Compound, Space group, Theory, Shortest interatomic distance involving Pd [Å]
PdTeSe, P21/m, r²SCAN, 2.571